Calculations on a Ga atom (bonded to 4 O; to 5 O without the defect; 3.14 Å from the defect) at an O vacancy (charge 0; the missing O was bonded to 1 In, 1 Ga and 2 Zn; nearest metals Zn at 1.4 Å, Zn at 1.7 Å, In at 2.3 Å, Ga at 2.7 Å and Ga at 3.1 Å) in amorphous InGaZnO4 (cooled at 3 K/ps) with HSE06 on r²SCAN geometries (remark: such values missed their lab check; a learned potential made the glass; includes a lasting rearrangement of the glass) yield a quadrupole coupling C_Q of ⁷¹Ga of 16.9 MHz.